When a (10-10) slab of indium [No. 194] (slab thickness = 5.7 Å) is calculated with PBE+rVV10L (remark: doubtful: it includes the strain energy of another functional's geometry), the surface formation energy is 0.47 J m⁻². Experiment gives In (I4/mmm) a mean surface energy of 0.63 J/m² (generally measured just below melting point). We ran PBE on a (110) slab of AlGaCoRu [No. 99] (slab thickness = 4.2 Å) and found that its surface formation energy is 1.99 J m⁻². When the (010) surface of TiTaW2 [Cmm2] (6.8 Å film) is calculated with SevenNet-0 (machine-learned potential), the surface formation energy is 2.87 J m⁻². We ran r²SCAN on a (010) slab of ordered InSb0.5As0.5 [No. 8] (slab thickness = 20.1 Å) (remark: doubtful: it includes the strain energy of another functional's geometry) and found that its surface formation energy is 0.49 J m⁻².